Bi2ZnBaCs2 in Pmc2_1, orthorhombic
functional: r2SCAN+rVV10
quadrupole coupling size (Zn): 28.8 MHz
highest NQR line (Zn): 8.61 MHz

Tl2Rb3CsF6 in C2/m, monoclinic
functional: DFT-r2SCAN
electron mass (along b): 0.62 m_e
electron mass (at 9° from the normal to the ab plane): 0.96 m_e
electron mass (at 9° from a): 1.9 m_e

ZrBiSbO6 in P-31c, trigonal
functional: DFT-r2SCAN
energy above hull: 89 meV/atom
cohesive energy: 5.23 eV/atom
density: 6.86 g/cm³
formation energy with spin-orbit coupling: -2.103 eV/atom

MoInCa2O6 in P2_1/c, monoclinic
functional: r2SCAN+U
shear modulus: 74.7 GPa
Young's modulus: 194 GPa
Poisson ratio: 0.30
density: 5.20 g/cm³
hydrostatic bulk modulus: 160 GPa
universal anisotropy index: 0.05

AuCuTa2 in Pmm2, orthorhombic
functional: DFT-r2SCAN
permittivity at 633 nm (ε1): 8.8
permittivity at 633 nm (ε2): 21

Ta2Sb2S7 in Imm2, orthorhombic
functional: r2SCAN+rVV10
nearest neighbours (Ta–S): 2.40 Å
nearest neighbours (Sb–S): 2.48 Å

Fe2PdO5 in C2/c
functional: DFT-r2SCAN
mean spins with what they induce (Fe): 4.71 μB

CuIrSrSi2 in I-4m2, tetragonal, 193Ir Mössbauer spectrum
functional: DFT-r2SCAN
isomer shift against Ir metal (Ir): 0.53 mm/s

GaSr3N3 in Pnma, orthorhombic
functional: r2SCAN shifted to the HSE06 gap
theoretical onset above band gap: 0.05 eV
onset of direct absorption at 10 per μm: 3.00 eV
direct absorption at 589 nm: 0.75 per μm
efficiency of an ideal solar cell 0.5 μm thick by direct absorption: 19.4 %

Au2PdY in Pmmn, orthorhombic
functional: DFT-r2SCAN
resistivity times mean free path along worst axis: 21.2 ×10⁻¹⁶ Ω m²

MnMg14Sb in P-6m2, hexagonal
functional: DFT-r2SCAN
net moment: 0.00 μB per atom

Cs3GeS3 in C2/m, monoclinic
functional: r2SCAN+rVV10
bulk modulus: 22 GPa

Fe2TlKCl8 in C2/m, monoclinic
functional: r2SCAN+U+rVV10
mean spins with what they induce (Fe): 5 μB

Np2InK3O9 in P-3m1, trigonal, 237Np Mössbauer spectrum
functional: DFT-r2SCAN
isomer shift against NpAl2 (Np): -60 mm/s

MgEuCsSe3 in Cmcm, orthorhombic
functional: r2SCAN+rVV10
nearest neighbours (Mg–Se): 2.55 Å
nearest neighbours (Eu–Se): 2.94 Å
nearest neighbours (Cs–Se): 3.62 Å

Mg2K2CsF7 in I4/mmm, tetragonal
functional: r2SCAN shifted to the HSE06 gap
onset of direct absorption at 1 per μm: 8.88 eV
theoretical onset above band gap: 0.22 eV
onset of direct absorption at 10 per μm: 10.09 eV
direct absorption at 589 nm: 0.00 per μm
efficiency of an ideal solar cell 0.5 μm thick by direct absorption: 0.0 %